First-principles data

NpCl3 (neptunium trichloride) (P6_3/m, No. 176) by N12 => largest spin moment on one atom 3.943 μB
B2 rhodium aluminide (Pm-3m, No. 221) by GGA-PBEsol => volume 13.3 Å³/atom